crystal; case; method; remark; result
the reaction IrCp(CO)2* → IrCp(CO)* + CO* on Ir(111) precovered with 1.9 (Cp) per nm²; 1.61 nm² cell; harmonic transition-state theory on RPBE//rev-vdW-DF2; "an adsorbate's ring lies on the surface, and has nearly left its metal; the layer has a lower arrangement that the search missed; may be too fast, as any rise to the separated fragments isn't counted"; "lg(k_fwd/s⁻¹) at 200 °C 13.0; lg(k_fwd/s⁻¹) at 300 °C 13.1; lg(k_fwd/s⁻¹) at 400 °C 13.1"
the reaction Pt(acac)* + O* → Pt(CH3C(O)CHC(CH2)O)* + OH* on Pt(111); acac: acetylacetonate; harmonic transition-state theory on optB88-vdW//rev-vdW-DF2; "the same calculation in rev-vdW-DF2 missed its lab check on barriers; the barrier may be too low, as DFT didn't follow the whole path"; "200 °C forward rate constant per site at unit coverages, log10(k/s⁻¹) 0.5; 300 °C forward rate constant per site at unit coverages, log10(k/s⁻¹) 2.3; 400 °C forward rate constant per site at unit coverages, log10(k/s⁻¹) 3.6; lg(k_rev/s⁻¹) at 300 °C, site-normalised, unit coverages 2.6"